First-principles data

Compound & Symmetry & Theory & V/N [Å3/atom] \\
\hline
ordered Mg₀.₅Zn₀.₅Pb₂Sn₂Te₅ & Pm, No. 6 & PBEsol & 31.0 \\
Ag4Si2SeSTe4 & Cm & r2SCAN & 27.6 \\
TiW5AlCu & Pmm2 & EAM (force field) & 16.4 \\
La5Ag4Cu & P4/mmm & PBEsol & 25.7 \\
ZrHf₂SiC₄ & P3m1, No. 156 & PBEsol & 14.4 \\
InZnF₆ & R3̄, No. 148 & PBEsol & 13.8 \\
Ag2Sn2SiGeSe8 & C2 & HSE06 & 29.9 \\
Na₂SrS₂ & P3̄m1, No. 164 & PBEsol & 24.2 \\